formula  symmetry  theory  remark  result  measured
Mo3W  Fm-3m  DFT-r2SCAN  -  density 12.47 g/cm³; mean distance to the nearest neighbour 2.733 Å; lattice constant a 6.311 Å; mean distance from the Mo site to its 8 nearest neighbours 2.733 Å  -
tetragonal ordered AgGa0.5Al0.5Se2  I-4, tetragonal  DFT-r2SCAN  -  density 5.271 g/cm³; mean distance to the nearest neighbour 2.467 Å; lattice constant a 6.011 Å; lattice constant c 10.96 Å; mean distance from the Se site to its 2 nearest neighbours 2.410 Å  -
hexagonal intermetallic NbCd2  P6/mmm, hexagonal  DFT-r2SCAN  -  density 9.034 g/cm³; mean distance to the nearest neighbour 2.826 Å; lattice constant a 4.709 Å; lattice constant c 3.042 Å; mean distance from the Cd site to its 11 nearest neighbours 2.994 Å  -
Sb4Te4SeS3  P1  DFT-PBEsol  -  density 5.732 g/cm³; mean distance to the nearest neighbour 2.587 Å; lattice constant a 7.338 Å; lattice constant b 7.496 Å; lattice constant c 7.711 Å; mean distance from Se to its 3 nearest neighbours 2.790 Å  -
orthorhombic intermetallic WPt  Pmma, orthorhombic  DFT-r2SCAN  -  density 20.55 g/cm³; mean distance to the nearest neighbour 2.743 Å; lattice constant a 4.492 Å; lattice constant b 2.743 Å; lattice constant c 4.968 Å; mean distance from the W site to its 12 nearest neighbours 2.788 Å  -
Rh2AuGe  P4/mmm  DFT-r2SCAN  -  density 13.26 g/cm³; mean distance to the nearest neighbour 2.685 Å; lattice constant a 4.447 Å; lattice constant c 3.010 Å; mean distance from the Au site to its 8 nearest neighbours 2.685 Å  -
rhombohedral intermetallic Mg4LiAg2  R-3m, rhombohedral  DFT-r2SCAN  -  density 3.787 g/cm³; mean distance to the nearest neighbour 2.785 Å; lattice constant a 4.694 Å; lattice constant c 22.05 Å; mean distance from the Li site to its 14 nearest neighbours 3.042 Å  -
orthorhombic intermetallic AuMg3Zn2  Amm2, orthorhombic  DFT-r2SCAN  -  density 6.445 g/cm³; mean distance to the nearest neighbour 2.790 Å; lattice constant a 4.680 Å; lattice constant b 8.677 Å; lattice constant c 5.084 Å; mean distance from the Au site to its 12 nearest neighbours 2.876 Å  -
orthorhombic Ca2MgSbAs  Cmc2_1, orthorhombic  DFT-r2SCAN  -  density 3.682 g/cm³; mean distance to the nearest neighbour 2.878 Å; lattice constant a 4.489 Å; lattice constant b 17.20 Å; lattice constant c 7.038 Å; mean distance from the Sb site to its 6 nearest neighbours 3.069 Å  -
orthorhombic cadmium zinc germanide CdZnGe  Cmcm, orthorhombic  DFT-PBEsol  doubtful: the cell's symmetry or starting geometry may have kept it from a lower structure  density 7.082 g/cm³; mean distance to the nearest neighbour 2.647 Å; lattice constant a 4.201 Å; lattice constant b 7.291 Å; lattice constant c 7.667 Å; mean distance from the Cd site to its 12 nearest neighbours 3.093 Å  -
hexagonal hafnium selenide HfSe  P-6m2, hexagonal  DFT-r2SCAN  -  density 11.06 g/cm³; mean distance to the nearest neighbour 2.717 Å; lattice constant a 3.516 Å; lattice constant c 3.612 Å; mean distance from the Hf site to its 6 nearest neighbours 2.717 Å  -
RhHf  Pm-3m  DFT-r2SCAN  -  density 13.57 g/cm³; mean distance to the nearest neighbour 2.818 Å; lattice constant a 3.253 Å; mean distance from the Hf site to its 8 nearest neighbours 2.818 Å  a = 3.227 Å (CsCl type, X-ray diffraction)